Simulation summary

Mn2AlSi (P4/mmm), neutral Al vacancy, 32-atom cell
functional: GGA-PBEsol
average DOS within approximately ±0.4 eV of the Fermi level: 0.816 states/eV per atom
degree of spin polarisation around EF: -48.72 %
M_tot per cell: 21.84 μ_B
maximum local spin moment: 2.135 μ_B

Zr2MoRh (Fm-3m), (110) surface, 9.2 Å film
functional: r2SCAN meta-GGA
vacuum work function: 4.16 eV

GaKSe2(001) slab (C2/c), 10.7 Å thick film
functional: r2SCAN meta-GGA
ionisation energy: 5.59 eV

As5In6Sb (P-1), S_{As} (site 2 of 3), on 1 of 10 sublattice sites
functional: r2SCAN meta-GGA
unit cell dimension a: 4.026 Å
unit cell dimension b: 7.057 Å
lattice parameter c: 10.79 Å
mean distance between the dopant and its 6 nearest neighbours: 2.857 Å
atomic volume change ΔΩ/Ω0: -0.308 %